decomposition of surface-bound CH3C(CH)NC(CH3)NC(CH2)CH2 to surface-bound CH3C(C)NC(CH3)NC(CH2)CH2 and hydrogen adatom on Cu(111) / RPBE//rev-vdW-DF2 (remark: not checked against measurements) / ΔE of reaction with adsorbates at infinite separation 1.22 eV